{"compound": "rhombohedral SrSiF6", "space_group": "#166", "method": "r²SCAN shifted to the HSE06 gap", "onset of direct absorption at 1 per μm [eV]": 10.84, "computed onset above band gap [eV]": 0.76, "onset of direct absorption at 10 per μm [eV]": 11.51, "direct absorption at 589 nm [per μm]": 0.00, "efficiency of an ideal solar cell 0.5 μm thick by direct absorption [%]": 0.0}
{"compound": "tetragonal MgLiFrSe2", "space_group": "#119", "method": "r²SCAN+rVV10", "mean Bader charge (Fr) [e]": 0.80, "mean Bader charge (Li) [e]": 0.87, "mean Bader charge (Mg) [e]": 1.64, "mean Bader charge (Se) [e]": -1.65}
{"compound": "monoclinic Sc6P2Se3S", "space_group": "#12", "method": "DFT-r2SCAN", "absorption of a small sphere in water (400 to 700 nm) [μm²/μm³]": 16, "absorption of a small sphere in water (700 to 1350 nm) [μm²/μm³]": 18}
{"compound": "orthorhombic Al2MgBaSi", "space_group": "#44", "method": "DFT-r2SCAN", "quadrupole coupling size (Mg) [MHz]": 4.20, "highest NQR line (Mg) [MHz]": 1.26, "field gradient Vzz (Si) [×10²¹ V/m²]": -3.53, "field gradient's asymmetry (Si)": 0.26}